Formula; Case; Theory; Remark; Result
bromine adatom layer on the aluminum-terminated Al3Ta(110) surface; surface cell area 1.4 nm²; RPBE//rev-vdW-DF2; "not checked against measurements; the surface itself rearranges; may be far too high, as forms that rebuild the surface were set aside"; "average formation energy per adsorbed species at 7.9 per square nanometre, relative to Br2 in the gas phase -1.49 eV; average formation energy per adsorbed species at 8.6 per square nanometre, relative to Br2 in the gas phase -1.38 eV; average formation energy per adsorbed species at 10.0 per square nanometre, relative to Br2 in the gas phase -1.17 eV"
Hf-substituted perovskite CaTiO3 (3 Hf on Ti sites per 8 formula units); single SQS, zero stress, space group P1, pseudocubic axes with a ≤ b ≤ c; PBEsol; "the same calculation in r2SCAN+rVV10 missed its lab check; the cell is polar, so this may be a frozen ferroelectric's response"; "soft-mode frequency (E ∥ a) 100 cm^-1; soft-mode frequency along the b axis 210 cm^-1; soft-mode frequency along the c axis 103 cm^-1; soft-mode fraction of the ionic dielectric constant along a 0.18; b-axis soft-mode contribution normalized to the b-axis ionic dielectric constant 0.18; c-axis soft-mode contribution normalized to the c-axis ionic dielectric constant 0.24"
reaction CoCp2* → Co(Cp)* + (Cp)* on Al/Co-terminated CoAl(110); -; r2SCAN+rVV10//rev-vdW-DF2; "the same calculation in rev-vdW-DF2 missed its lab check; the saddle has no imaginary mode on a rigid slab; the energy of spin polarization is rev-vdW-DF2's; DFT didn't follow the whole path; the slab's lower magnetic state isn't used"; ETS − E(gas-phase reactant) -0.51 eV
Ir(EtCp) adsorbed on Al/Ir-terminated IrAl(110); -; r2SCAN+rVV10//rev-vdW-DF2; the same calculation in rev-vdW-DF2 missed its lab check; formation energy relative to Ir(s), CH4(g) and H2(g) 7.00 eV
aqueous conversion of [In(H2PO4)2(H2O)4]⁺ (octahedral, singlet, ligand bound by 2 phosphoryl O, protonated at phosphoryl O ×4) to [In(H2PO4)2(H2O)3]⁺ (octahedral, singlet, ligand bound by 3 phosphoryl O, protonated at phosphoryl O ×4); "balanced by liquid water; ligand, in any protonation state: phosphate"; ωB97M-V/SMD//B3LYP-D4 with no outer waters; not checked against measurements; standard Gibbs energy change (ΔG°, 25 °C) 14.4 kJ/mol
aminated monoclinic HfO2(001), with 3.8 bridging NH2 and 3.8 bridging OH per nm²; etch step *Hf + *OH + HBr(g) → *Hf-Br + H2O(g) (HBr turning OH into H2O), 1.06 nm² cell; transition-state theory on RPBE//r2SCAN+rVV10; "not checked against measurements; a lower path may exist; the products lie above the transition state; the surface is metastable, as it has a lower form"; "log10 of the rate of passing over the activation barrier in s⁻¹ per available site, gas reactant at 1 Torr, 25 °C -3.6; log10 of the rate of passing over the activation barrier in s⁻¹ per available site, gas reactant at 1 Torr, 250 °C -1.0; log10 of the rate of passing over the activation barrier in s⁻¹ per available site, gas reactant at 1 Torr, 600 °C 0.4"
Li–Kr pair (neutral atoms, isolated); lowest-energy state found, with respect to the isolated atoms; scalar-relativistic PBE0; not checked against measurements; "V(r = 0.1 Å) 7566.6 eV; V(r = 0.125 Å) 5253.9 eV; V(r = 0.15 Å) 3806.2 eV; V(r = 0.2 Å) 2182.3 eV; V(r = 0.25 Å) 1377.7 eV; V(r = 0.3 Å) 940.2 eV"
loss of one H atom from adsorbed CNH2 to the surface, forming CNH* and H*, on Si-terminated NiSi2(111); -; r2SCAN+rVV10//rev-vdW-DF2; the same calculation in rev-vdW-DF2 missed its lab check; Ea from the adsorbed reactant 0.74 eV
bond scission in adsorbed SiCl3 yielding SiCl2* + Cl* on the Si/Ti-terminated (131) plane of the C54 polymorph of TiSi2 (Miller indices for a < b < c); -; RPBE//rev-vdW-DF2; not checked against measurements; reaction energy relative to isolated adsorbed species, without coadsorbate interactions -1.16 eV
silicon dangling bond with two Si neighbors and one O neighbor, near the interface of a HfO2/SiO2 bilayer on Si(001); 0.5 Å into the Si from interface 4, the lower (001) face of Si against SiO2, total charge 0, reaction: Si-H + H2O → Si-OH + H2; r2SCAN + harmonic transition-state theory; "one path at one site in one model; more than one step, with one saddle converged; only H's modes are counted; no tunnelling; not checked against measurements"; "forward H/D kinetic isotope effect at 125 °C 4.0; forward H/D kinetic isotope effect at 400 °C 2.5"
Mo(NtBu)2(NMe2)2 adsorbed on bare Cu(111); adsorbed as the whole molecule, 0.67 per square nanometre; r2SCAN+rVV10; -; "closest bonding distance of adsorbate N to surface Cu 2.09 angstrom; largest change in Mo-N bond length on adsorption 0.097 angstrom; largest change in C-N bond length on adsorption 0.036 angstrom"
AlN(10-10) surface with each top-layer Al capped by one NH2 and each top-layer N by one H; band of the symmetric N-H stretch of weakly hydrogen-bonded NH2 bonded to Al (2 modes per cell) at the reacting site before the step N-H* + SiMe3(NMe2) → N-SiMe3* + HNMe2, cell area 0.9 nm²; r2SCAN+rVV10; -; "harmonic vibrational frequency of the band's lowest mode 3445 cm^-1; harmonic wave number of the uppermost mode in the band 3453 cm^-1"